{"compound": "monoclinic BaSbO3", "space_group": "C2/m", "method": "DFT-LDA", "remark": "doubtful", "hole effective mass (harmonic mean over directions) [m_0]": 0.643}
{"compound": "Ba3NiNb2O9", "space_group": "P-3m1", "system": "-0.75% uniaxial strain along [11-20]", "method": "r²SCAN", "remark": "doubtful", "hole effective mass (harmonic mean over directions) [m_0]": 3.352}
{"compound": "MgZn5SiO8", "space_group": "Immm", "method": "r²SCAN", "hole effective mass (harmonic mean over directions) [m_0]": 0.880, "median optical transition energy [eV]": 10.45}
{"compound": "tetragonal KZn4As3", "space_group": "P4/mmm", "method": "r²SCAN", "hole effective mass (harmonic mean over directions) [m_0]": 0.540}
{"compound": "rhombohedral Pb4HgS5", "space_group": "R-3m", "method": "r²SCAN", "hole effective mass (harmonic mean over directions) [m_0]": 0.362}
{"compound": "orthorhombic CsLuCdSe3", "space_group": "Cmcm", "system": "on the lattice of CsLuCdTe3", "method": "optB88-vdW", "hole effective mass (harmonic mean over directions) [m_0]": 0.944}
{"compound": "monoclinic Ba2SrTi3O9", "space_group": "Cm", "system": "+1.5% shear strain between [001] and [100]", "method": "r²SCAN", "remark": "doubtful", "hole effective mass (harmonic mean over directions) [m_0]": 1.231}
{"compound": "rhombohedral Na2LiWO3Cl3", "space_group": "R3", "method": "r²SCAN", "remark": "doubtful", "hole effective mass (harmonic mean over directions) [m_0]": 1.202}